Simulation summary

crystal & case & functional & remark & result \\
\hline
GaN (space group P63mc) doped with 1.2×10²¹ cm⁻³ Sn (2.78% of the N sublattice) & periodic array of neutral dopants, at the undoped r2SCAN lattice, site symmetry 3m & DFT-r2SCAN & not checked against measurements & mean bond distance between the tin atom and its first neighbours 2.350 Å; shortest nearest-neighbour bond length at the tin atom 2.337 Å; longest Sn nearest-neighbor bond length 2.354 Å; Sn displacement from the substitutional site 0.12 Å; mag. moment/dopant 0.80 μB; average nearest-neighbor distance of the replaced atom in the undoped crystal 1.948 Å \\
cubic SrTiO₃:Sn (Pm-3m) with Sn_Ti on 3.7% of Ti sites, 6.2×10²⁰ cm⁻³ & periodic array of neutral dopants, at the undoped r2SCAN lattice, site symmetry m-3m & DFT-r2SCAN & not checked against measurements; forms that distort the whole host were lower & mean bond distance between the tin atom and its first neighbours 2.013 Å; Sn displacement from the substitutional site 0.00 Å; average nearest-neighbor distance of the replaced atom in the undoped crystal 1.953 Å \\
BAs (space group F-43m) doped with Sn to 1.1×10²¹ cm⁻³ (3.12% substitution of B) & periodic array of neutral dopants, at the undoped r2SCAN lattice, site symmetry -43m & DFT-r2SCAN & not checked against measurements & mean bond distance between the tin atom and its first neighbours 2.426 Å; Sn displacement from the substitutional site 0.00 Å; average nearest-neighbor distance of the replaced atom in the undoped crystal 2.072 Å \\